Compound & System & Method & Remark & ¹¹B isotropic HFCC [MHz] & ¹¹B anisotropic hyperfine constant b (A∥ = a + 2b) [MHz] \\
\hline
zincblende BN & B interstitial, charge 0, spin 1/2, about C2v symmetry, nucleus: B with 4 N at 1.54 to 1.58 Å, 2.43 Å from the atom with the most spin, mean of 2 alike & r²SCAN on HSE06 geometries & in a test radical the isotropic part was over 25% off the all-electron value & 3.61 & 1.05 \\